Computed values

r2SCAN meta-GGA predicts that a substitutional Zn impurity at the In site (Zn_{In}) in Hf₆FeIn₂ (P6̄2m) (1 in 6) has a cell parameter a of 7.963 angstrom, a lattice constant c of 3.338 angstrom, a doped-site bond distance d_avg, averaged over the 11 nearest neighbours of 3.031 angstrom and a relative change in volume per atom of -1.358 %. HSE06 hybrid DFT predicts that silver arsenate (P4̄3n) has a N(E) within ~0.4 eV of EF of 0.002 states/eV per atom. r2SCAN meta-GGA predicts that a neutral missing In atom (V_{In}) in InAl₄P₅ (I4̄m2) (50-atom cell) has a net spin magnetic moment per cell of 1 μB and a maximum site-projected spin moment of 0.134 μB. GAM predicts that a (110) film of Y₃ScIn₄ (about 10 Å thick) has an E_vac − EF of 3.5 eV. rVV10 gives a sheet of Bi₂Sb₃GaTe₉ (Cm) (2 layers) (remark: doubtful) an ionisation energy of 5.2 eV. r2SCAN meta-GGA predicts that the NbV₂C₂(112̄0) surface (R3̄m) (9.0 Å film) has a N(E) within ~0.2 eV of EF of 0.657 states/eV per atom. r2SCAN+D4 predicts that a sheet of 12H-cadmium iodide (P3̄m1) (1 layer) (remark: doubtful: it includes the strain energy of another functional's geometry) has a formation energy of -0.9 eV/atom. BEEF-vdW predicts that NbV₇Pd (Imm2) has a N(E) within ~0.4 eV of EF of 1.152 states/eV per atom and a mixing energy relative to Nb₈Pd and V₈Pd in the I4/mmm structure of 14.31 meV/atom. HISS predicts that the (101) surface of Co3PdNi2 (P4/mmm) (4.9 Å film) has a calculated bandgap of 0.0 eV. HSE06 hybrid DFT gives the Y₂S₂Se(010) surface (Immm) (10.7 Å film) a surface energy γ of 0.4 J/m2. DFT (PBEsol) gives Zr4RhCu3 (R-3m) a N(E) within ~0.4 eV of EF of 0.867 states/eV per atom. DFT (PBEsol) gives the (110) surface of CrMn2Al (P4/mmm) (8.0 Å film) (remark: doubtful) a total magnetic moment per atom of 0.5 Bohr magnetons per atom. OFR2 gives C₂Sn₅Pb (Pmm2) (remark: doubtful: it includes the strain energy of another functional's geometry) a mixing energy relative to CPb₃ and CSn₃ in the Pmmn structure of 26.16 meV/atom. HSE06 hybrid DFT gives a (010) film of TaRu (about 10 Å thick, with Cu for the outermost Ru) an E_vac − EF of 4.6 eV. r2SCAN meta-GGA gives the (001) surface of TiTa2Ge6 (C222) (20.2 Å film) an E_vac − EF of 4.3 eV. r2SCAN meta-GGA predicts that a (100) film of Ta₃V₂C₅ (about 9 Å thick ({211} on the underlying cubic axes), with W for the outermost Ta) has a N(E) within ~0.2 eV of EF of 0.395 states/eV per atom.